DFT results

Task: estimate the ωB97X-D3(BJ) result for the vapor-phase reaction of the amidinate Ir(Me-amd)(CO) with H₂O yielding IrH(Me-amd)(OH)(CO) (Me-amd: N,N'-dimethylacetamidinate).
Answer: Ir Hirshfeld charge (product) 0.26 e

Task: estimate the ωB97X-D3(BJ) result for the vapor-phase reaction of the amidinate Ir(Me-amd)(CO)₂ with CH₄ yielding IrH(Me-amd)(CH₃)(CO)₂ (Me-amd: N,N'-dimethylacetamidinate).
Answer: Ir Hirshfeld charge (product) 0.19 e

Task: estimate the ωB97X-D3(BJ) result for the vapor-phase reaction of the amidinate Ir(Me-amd)(CO)₂ with SiH₂Cl₂ yielding IrH(Me-amd)(SiHCl₂)(CO)₂ (Me-amd: N,N'-dimethylacetamidinate).
Answer: Ir Hirshfeld charge (product) 0.10 e